DFT results

Task: estimate the B3LYP-D4/C-PCM with 12 explicit outer waters result for the [InF(H₂O)₅]2+ cation in aqueous media (octahedral, singlet).
Answer: mean In–F bond distance 2.098 angstrom, mean In–O(aqua) distance 2.205 angstrom, number of H-bonds donated to outer-shell waters 10 and count of accepted hydrogen bonds from outer-sphere water 3